gas-phase reaction CoCp2 + Si(OH)4 → Co(OSi(OH)3)Cp + CpH, second reactant: a molecular model of a silanol, in a model with no Si-H; surface modeled: silica
functional: r²SCAN-D4//ωB97X-D3(BJ)
remark: not checked against measurements; the saddle lies below the separated products; part of the path wasn't followed, so the barrier may be higher
Δ‡H at 298 K (doublet PES, referenced to separated reactants): 69.2 kJ/mol

gas-phase reaction Zr(NMe2)3(OEt) → ZrH(NMe2)3 + MeCHO
functional: CCSD(T)//PBE0-D3(BJ)
remark: not checked against measurements; the saddle lies below the separated products
enthalpy of activation at 298 K (one step): 208.0 kJ/mol

gas-phase reaction RhO2 → Rh + O2
functional: ωB97M-V//PBE0-D3(BJ)
remark: this method missed its lab check on main-group barriers; unsure, as CCSD(T) disagrees; spin-contaminated
activation enthalpy at 298 K (one step): 269.4 kJ/mol

gas-phase reaction MoOF4 + SiH4 → Mo(O)HF3 + SiH3F
functional: ωB97M(2)//PBE0-D3(BJ)
remark: not checked against measurements
ΔH^‡ at 298 K for one step, referenced to isolated reactants: 91.4 kJ/mol

gas-phase reaction SiI3OH → SiI2O + HI
functional: rev-vdW-DF2//PBE0-D3(BJ)
remark: the same calculation in ωB97M-V missed its lab check on main-group barriers; the saddle lies below the separated products
activation enthalpy at 298 K (one step): 191.1 kJ/mol

gas-phase ligand exchange via proton transfer TaCl5 + HN(CH3)2 → Ta(N(CH3)2)Cl4 + HCl
functional: PBE0-D3(BJ)//ωB97X-D3(BJ)
remark: the same calculation in ωB97M-V missed its lab check on activation energies
ΔH‡(298 K) relative to separated reactants on the singlet surface: 30.9 kJ/mol

gas-phase protolysis Ni(CH2CHCH2)Cp + HI → NiCpI + CH3CHCH2
functional: ωB97M-V//ωB97X-D3(BJ)
remark: this method missed its lab check on activation energies
ΔH‡(298 K) relative to separated reactants on the singlet surface: 57.8 kJ/mol

the gas-phase protolysis TiCpCl3 + CH3OH → Ti(CH3O)CpCl2 + HCl
functional: r²SCAN-D4//ωB97X-D3(BJ)
remark: the same calculation in ωB97M-V missed its lab check on activation energies
ΔH‡(298 K) relative to separated reactants on the singlet surface: 20.9 kJ/mol